Calculated properties

compound  space group  case  method  remark  result
C on O's site with added H near the interface of amorphous Al2O3 on amorphous InGa3Zn2O8  -  5.9 Å into the amorphous InGa3Zn2O8 from interface 1  HSE06  one site in one model; the passivant doesn't stay bonded at the defect  net spin moment (charge state +5) 0.00 μB
clean InN(0001) with a 2×2 In-adatom reconstruction  -  reaction NH3(g) → NH2* + H* (dissociative adsorption; NH2 goes to the In rest atom and H to the In adatom) at an adatom and the nearest rest atom (bare In and bare In), 1.30 nm² surface cell  r2SCAN+rVV10  -  zero-point correction to the activation barrier (from the adsorbed state) -0.23 eV; zero-point correction to the transition-state energy (relative to the separated reactants) -0.13 eV; zero-point correction to the adsorption energy before reaction 0.10 eV
decomposition of Si2H6* to SiH3SiH2* + H* over silicon-terminated NbSi2(10-12) with preadsorbed bromine (6.5 atoms/nm²)  -  surface cell area 1.53 nm²  harmonic transition-state theory on r2SCAN+rVV10//rev-vdW-DF2  the same calculation in rev-vdW-DF2 missed its lab check on clean surfaces' barriers; the saddle has no imaginary mode on a rigid slab; the surface itself rearranges; any barrier to entering the layer is left out; DFT didn't follow the whole path  log10 of the reaction probability per collision from the gas (300 °C, if the layer doesn't block it) -7.9
polar orthorhombic (Pca21) HfO2 with Y on 6.25% of the cation sites and compensating vacancies on 1.56% of the O sites  -  (001) film at -2% biaxial strain, one quasi-random Hf30Y2O63 cell, uniform polarization reversal with the polar and spacer layers swapping roles  HSE06 on r2SCAN+rVV10 geometries  -  theoretical band gap (at the transition state) 5.3 eV
SiO2 on Si(001) (model 3)  -  Si atom (bonded to 4 Si at 2.45 to 2.50 Å; 1.7 Å from the defect's centre; 3.4 Å into the Si from the interface) at a Si vacancy with added H (charge -1; 3.0 Å into the Si from the interface) in a stack  r2SCAN ΔSCF on HSE06 geometries  atoms' shifts narrowly missed their lab check; one small model of the interface; atoms move off their sites; the frozen core made Si's shifts 12% too large in test molecules  core-level Si 2p binding-energy shift (relative to the mean line inside the Si without the defect) -0.36 eV
initially bare TiN(100), after adsorbing 11.2 S per nm²  -  0.71 nm² cell  r2SCAN+rVV10  a rebuilt layer, which a real surface needn't reach  number of broken back bonds in the cell 16
abstraction saddle point of the gas-phase reaction SiCl(CH3)3 + CH3 → Si(CH3)3 + CH3Cl  -  on the doublet potential energy surface  ωB97X-D3(BJ)  -  Si-Cl distance (breaking bond) 2.58 Å; Si-Cl Mayer bond order (breaking bond) 0.53; C-Cl distance (forming bond) 1.92 Å; C-Cl Mayer bond order (forming bond) 0.70
NH2/NH-terminated β-Si3N4(0001) (6.0 NH2 nm⁻², 6.0 NH nm⁻²)  -  band of the wag of NH2 bonded to Hf and Si (mixed with the twist of NH2 bonded to Hf and Si; the higher in wavenumber of 2 such; one mode per cell) at the reacting site before the step N-H* + N-Hf(NH2)3* → (N)2Hf(NH2)2* + NH3 (earlier: HfCl4 binds at N-H and loses Cl as HCl, then NH3 replaces the grafted group's Cl with NH2, releasing HCl (three times)), cell area 1.5 nm²  r2SCAN+rVV10  not checked against measurements  infrared intensity (per cell, field normal to the surface) 20 km/mol
alpha-cristobalite SiO2 (101) surface carrying 4.9 × 10¹⁴ single silanols/cm²  -  band of the Si-O stretch of OH bonded to Si (mixed with the motion of the slab's own bonds; bend of OH bonded to Si; the higher in wavenumber of 2 such; 6 modes per cell) at the reacting site before the step O-MoOCl3* + NH3 → O-MoOCl2(NH2)* + HCl (earlier: MoOCl4 binds at O-H and loses Cl as HCl), cell area 1.6 nm²  rev-vdW-DF2  such values missed their lab check in r2SCAN+rVV10  harmonic wavenumber (intensity-weighted mean) 946 cm-1
pristine Ni(111)  -  ordered monolayer of the carboxylic acid C12H24O3 (R-COOH → RCOO* + ½ H2, R = 11-hydroxyundecyl), coverage 4.81 molecules nm⁻², 1 per surface cell  optB88-vdW on rev-vdW-DF2 geometries  not checked against measurements; noisy by about 0.05 eV  work function of the uncoated surface 5.39 eV
N vacancy near the interface of SiO2 on Si3N4 (model 2)  -  layer: amorphous Si3N4, distance from interface 2: 1.2 Å, bonded atoms: 3 Si  HSE06  one site in one model; this method missed its lab check  isotropic Si-29 hyperfine coupling of the atom with the most spin (charge state 0) -628.1 MHz
Si–C cleavage reaction of Si(OH)2F-CH2SiH3 (a cluster modeling SiC or SiCO) with H3PO4 in water  -  with 3 extra explicit water molecules and 1 M etchant, via an associative route  ωB97M-V/SMD//B3LYP-D4  this method missed its lab check  Gibbs energy barrier at 25 °C (largest rise from the reactants or any minimum reached first) 165.1 kJ/mol; log10 of the Eyring rate per bond in s⁻¹ (25 °C, 1 mol/L of etchant) -16.1; log10 of the second-order Eyring rate constant per bond in L mol⁻¹ s⁻¹ (25 °C, dilute limit) -16.1
C  Fd-3m  Al on C's site next to Be on C's site, in its lowest form at each charge  DD-r2SCAN  -  relaxation volume (charge -1, Fermi level at the valence band top) 9.9 Å³; relaxation volume (charge -1, Fermi level at the conduction band bottom) 9.1 Å³; slope of the formation energy with tensile biaxial strain in the (001) plane (charge -1, Fermi level at the valence band top) -519 meV/%; slope of the formation energy with tensile strain under uniaxial stress along [110] (charge -1, Fermi level at the valence band top, minimum over orientations) -369 meV/%; slope of the formation energy with tensile strain under uniaxial stress along [110] (charge -1, Fermi level at the valence band top, maximum over orientations) -145 meV/%
reaction Ir(CH2CHCHCH2)(Cp)* + O* → Ir(CH2CHCCH2)(Cp)* + OH* on Ir(111) precovered with 7.4 O per nm²  -  surface cell area 1.61 nm²  harmonic transition-state theory on RPBE//rev-vdW-DF2  the barrier may be too high, as the path starts above the reactants' lowest state; a lower path, on which other bonds change too, may exist; may be too fast, as any rise to the separated fragments isn't counted  log10 of the forward rate constant in s⁻¹ (200 °C, per site at unit coverages) -3.4; log10 of the forward rate constant in s⁻¹ (300 °C, per site at unit coverages) -0.3; log10 of the forward rate constant in s⁻¹ (400 °C, per site at unit coverages) 1.8
4H-silicon carbide  -  substitutional Ge impurity at the Si site neighboring a substitutional O impurity at the C site (Ge_Si–O_C), 4H polytype, charge +1, spin 1/2, on the hexagonal site of C and the quasi-cubic site of Si, about Cs symmetry, nucleus: C with 4 Si at 1.87 to 1.89 Å, 4.64 Å from the atom with the most spin  r2SCAN on HSE06 geometries  -  net spin on the atom (in its Voronoi cell) 0.018 electrons
alpha-aluminium oxide  No. 167  substitutional Os impurity at the Al site (Os_Al), charge +1, spin 1, about C1 symmetry, nucleus: Os with 6 O at 1.94 to 2.02 Å, part of the defect and with the most spin  HSE06  transition-metal guests' couplings missed their lab check; not fully relaxed; much of the isotropic part may be the PAW potential's error; the PAW potential made test molecules' isotropic parts too large; the orbital term is left out, and may be large; the isotropic part lacks core polarization; in a test radical the isotropic part was over 25% off the all-electron value  principal ¹⁸⁹Os hyperfine value (smallest in size) -243 MHz; principal ¹⁸⁹Os hyperfine value (middle in size) -364 MHz; principal ¹⁸⁹Os hyperfine value (largest in size) -393 MHz
AlH(CH3)2(g) + HN(CH3)2(g) → AlH(N(CH3)2)(CH3)(g) + CH4(g)  -  -  ωB97X-D3(BJ)  -  reaction entropy at 298 K and 1 bar -39.3 J/(mol K); zero-point contribution to the reaction enthalpy 0.0 kJ/mol
a Se vacancy with added F near the interface of amorphous HfO2 on monolayer WSe2  -  1.6 Å into the monolayer WSe2 from interface 1  HISS  one site in one model; includes a wider rearrangement of the stack; its depth differs with its charge; the same calculation in HSE06 missed its lab check  transition level above valence band of monolayer WSe2 (-2/-3) 1.81 eV
the reaction SiH3N(CH3)2* → SiH2N(CH3)2* + H* on Si-terminated tetragonal MoSi2(112) precovered with 5.6 I per nm²  -  1.24 nm² cell  harmonic transition-state theory on rev-vdW-DF2  this method missed its lab check on clean surfaces' barriers; the surface itself rearranges; the layer rearranges into a higher form than its reference, and a lower one may exist; the search may have missed a lower arrangement of the layer; may be too fast, as any rise to the separated fragments isn't counted  log10 of the forward rate constant in s⁻¹ (200 °C) 7.6; log10 of the forward rate constant in s⁻¹ (300 °C) 8.4; log10 of the forward rate constant in s⁻¹ (400 °C) 9.0
platinum dialuminide  No. 225  vacancy-mediated Be diffusion, Al-site species + V_Al pair, chemical-potential range cut off by elemental precipitation or spontaneous vacancies, stability against other compounds not imposed  r2SCAN  this method missed its lab check; diffusion in real samples may be far faster  activation energy of diffusion with equilibrium vacancies (Pt-rich) 1.95 eV; activation energy of diffusion with equilibrium vacancies (Al-rich) 3.40 eV
copper (111) (clean starting surface, added sulfur coverage 13.7 nm⁻²)  -  recoil ejection of S from the surface, topmost S, bonded to 4 Cu atoms of the slab, initial velocity along the outward normal, 0.66 nm² supercell, T = 0 K  r2SCAN+rVV10 on r2SCAN geometries  the same calculation in r2SCAN missed its lab check on differences between elements' cohesive energies  frozen-atom removal energy (to take neutral S far away with every atom frozen) 6.84 eV
GaSb  F-43m  interstitial O at the Ga core of the 30° Shockley partial, Burgers vector 1/6⟨112⟩, line along ⟨110⟩, glide plane (111), core structure: glide set, with its core atoms paired along the line, one defect per 17.3 Å of line  r2SCAN  this method missed its lab check in Si  binding energy to the dislocation (positive if they attract, charge 0) 1.06 eV
aluminum nitride  -  substitutional Y impurity at the Al site neighboring interstitial N (Y_Al–N_i), charge +2, C1 symmetry, local vibrational mode: the only one, mainly a stretch of N-N  PBEsol at r2SCAN's lattice  -  harmonic wavenumber 1710 cm-1
silicon  -  substitutional Pt neighboring F at an interstitial site (Pt_Si–F_i), total magnetic moment 1 μB for q = 0 and 0 μB for q = -1, metastable configuration at q = 0  HISS  such barriers missed their lab check, and real ones can be far lower  Marcus capture barrier (electron capture at charge 0) 0.60 eV; Marcus capture barrier (hole capture at charge -1) 0.42 eV
a-InGaZnO (In:Ga:Zn = 1:1:4)  -  In atom (bonded to 5 O at 2.08 to 2.22 Å), melt-quench model no. 5, without defects  r2SCAN with semicore states  such values missed their lab check, which had only other elements; a learned potential made the glass  quadrupole coupling C_Q of ¹¹⁵In -229 MHz
hydroxylated anatase TiO2(001) surface (4.7 terminal OH/nm²)  -  O atom (in C8H19O3Ti; bonded to C and Ti; one of 2 alike) of the adsorbed product of the step O-Ti(OtBu)3* + H2O → O-Ti(OH)(OtBu)2* + tBuOH (earlier: Ti(OtBu)4 binds at O-H and loses OtBu as tBuOH), coverage = 0.78/nm2  r2SCAN+rVV10  the real surface's full reconstruction is left out; the product may have lower forms  bond length O-C 1.43 Å; bond length O-Ti 1.78 Å; height above the adsorbate-free surface's top heavy atom 2.3 Å
amorphous InGaZnO4 with 6.9 OH groups/nm²  -  C atom (in C12H29N3Ta; bonded to 2 H, N and C; one of 4 alike) of the adsorbed product of the step O-H* + Ta(NtBu)(NEt2)3 → O-Ta(NtBu)(NEt2)2* + HNEt2, coverage = 0.86/nm2  HSE06 ΔSCF on r2SCAN+rVV10 geometries  its lab check passed, but had no case like this; one small patch, and a learned potential made the glass; the surface is metastable, as it has a lower form; the product may have lower forms  core-level C 1s binding energy (from the vacuum level of the adsorbate-free surface, calibrated to one measured line) 290.33 eV
zinc-blende Si0.5Ge0.5  -  substitutional Sb impurity at the Si site neighboring O at an interstitial site (Sb_Si–O_i), an ordered alloy, charge -1, atom: Sb with 4 Ge at 2.59 to 2.63 Å and 1 O at 2.63 Å, part of the defect  PBEsol ΔSCF on r2SCAN geometries  such values missed their lab check, which had only other elements; one k-point can split like atoms by about 0.3 eV  core-level Sb 3d binding-energy shift (relative to Sb on Si's site at charge +1) -0.65 eV
bare Mo(110) surface  -  one impact of a neutral 25 eV Ne atom, 0° off-normal, 0 K slab, initial line of flight 0.87 Å from Mo in the top layer and 0.84 Å from Mo at z = 2.1 Å, depth z positive into the slab from the outermost host atom  r2SCAN molecular dynamics  one trajectory, not a mean  gain in potential energy (at 280.5 fs) 4.86 eV
gaseous Sc(OAc)3  -  name: tris(acetato)scandium  ωB97M-V//ωB97X-D3(BJ)  not checked against measurements; the ion is at best metastable  adiabatic electron affinity -0.29 eV; anion vertical detachment energy 1.41 eV
stibnite antimony(III) sulfide  -  substitutional Mo impurity at the Sb site (Mo_Sb), Wyckoff 4c, CN = 5 (S), d_avg = 2.70 Å  r2SCAN+rVV10  -  distance from the Mo atom to its nearest neighbour, S (charge 0) 2.43 Å; displacement of the Mo atom from the lattice site (charge 0) 0.30 Å; distance from the Mo atom to its nearest neighbour, S (charge -2) 2.44 Å; displacement of the Mo atom from the lattice site (charge -2) 0.29 Å
gaseous MnO2Cl  -  name: chlorodioxomanganese  binary-encounter-Bethe (BEB) theory on G0W0 levels//ωB97X-D3(BJ)  not checked against measurements; a ground state's spin is unsure  total electron-impact ionization cross section at 12 eV 0.0178 Å²; total electron-impact ionization cross section at 15 eV 0.768 Å²; total electron-impact ionization cross section at 20 eV 2.73 Å²; total electron-impact ionization cross section at 30 eV 5.53 Å²; total electron-impact ionization cross section at 50 eV 8.22 Å²; total electron-impact ionization cross section at 70 eV 9.06 Å²